DFT results

Compound  Case  Method  Remark  Arrhenius desorption activation energy of the intact molecule at 400 °C [eV]  lg(k_des/s⁻¹), molecular desorption, T = 250 °C  lg(k_des/s⁻¹), molecular desorption, T = 400 °C  lg(k_des/s⁻¹), molecular desorption, T = 550 °C
amorphous TiO2 with 4.1 OH per nm²  MoCl5 adsorbed on a full inhibitor layer of 3-hexyne (bound by hexyne + H* → C6H11*; 2.7 per nm²), 1.46 nm² cell  transition-state theory on HSE06-D3(BJ)//r²SCAN+rVV10  not checked against measurements; one patch of a glass that a learned potential made; with estimated vibrations  1.21  6.8  9.5  11.1